DFT results

Task: estimate the r2SCAN result for K₄Sn₂Ge₂As₂SbP in Pm (2/2 superlattice).
Answer: mean distance from Sn to its 3 nearest neighbours 2.714 Å and mean distance from Ge to its 3 nearest neighbours 2.626 Å